Computed values

Task: estimate the a calculation of effective masses (r2SCAN on HSE06's structure, without spin-orbit coupling) result for LiCaBi [P-62m].
Answer: minimum eigenvalue of the hole effective-mass tensor 0.30 mₑ, maximum eigenvalue of the hole effective-mass tensor 0.63 mₑ, DOS effective mass md* for holes 0.59 mₑ, energy separation between the highest and second-highest valence bands at the VBM k-point 0.04 eV and smallest separation ΔE_min to the next band for near-edge hole states 0.00 eV